Simulation summary

With RPBE on r²SCAN geometries, we obtain for one impact of a neutral 50 eV Ar atom on p(2×2)-reconstructed Si(100) (initially bare, buckled dimers) after an uptake of 10.2 Cl atoms nm⁻² (incident along the normal, aimed at a point 0.1 Å from the highest atom, which is Cl, on a line that passes 0.10 Å from Cl 1.0 Å above the top and 1.68 Å from Si at the top, slab at 0 K, at the moment of the greatest force on the projectile) (remark: not checked against measurements; one trajectory, not a mean) a potential energy with respect to the substrate at rest and the projectile at infinite separation of 24.71 eV.

Calculations on one impact of a neutral 25 eV Cl atom on rearranged form of amorphous Si3N4 with F and NH (incident along the normal, on a line that passes 1.77 Å from H 0.7 Å above the top and 1.30 Å from N at the top, slab at 0 K, at the moment of the greatest force on the projectile) with r²SCAN (remark: not checked against measurements; one trajectory, not a mean; a learned potential made the glass) yield a potential energy with respect to the substrate at rest and the projectile at infinite separation of 10.38 eV.